Task: estimate the DSH result for a vanadium dopant on a Si site (site 4 of 4) in monoclinic SiO2 (silica) in C2, #5 (25% V) (remark: doubtful).
Answer: computed maximum gap around the Fermi energy 8.413 eV
Experiment gives undoped SiO2 (quartz, P3121) a band gap of 9.0 eV (approximate).

Q: What does PBEsol give for a neutral native Au interstitial (Au_i) in rhombohedral Pd6AuSn12 intermetallic in R-3, #148 (38-atom cell) (remark: doubtful)?
A: The N(E) within ~0.4 eV of EF is 0.437 states/eV per atom.